First-principles data

## PrGaO3 (R-3c), ion: O, by: vacancy, directions: 3
PBEsol (on a learned potential's structures, which DFT didn't relax again where its forces were small, with any size correction from that potential's own relaxations) results
migration barrier E_m for 3D O diffusion by the vacancy mechanism: 0.43 eV